compound & space group & system & theory & P–Zn interatomic distance (3 closest Zn neighbours) [Å] & radial force constant k$_r$ between P and each of its 3 nearest Zn neighbours [eV/Å²] & d(P–Zn) for the 4th nearest Zn atom [Å] & P–Zn stretching force constant for the 4th nearest Zn atom [eV/Å²] \\
\hline
wurtzite zinc monoxide & P6$_3$mc, #186 & point defect P$_{\mathrm{O}}$, charge state -1 & HSE06 hybrid DFT & 2.20 & 10.3 & 2.22 & 9.1 \\